compound  space group  functional  hole Fröhlich polaron binding energy [meV]  electron Fröhlich polaron binding energy [meV]
Cu2CdGeSe3S  Cm, monoclinic  r2SCAN  9  3